Computed values

| compound | space group | case | functional | work function [eV] |
|---|---|---|---|---|
| In3AlN4 | Cm | (001) surface, ending in half a plane of In over N | r2SCAN | 4.2 |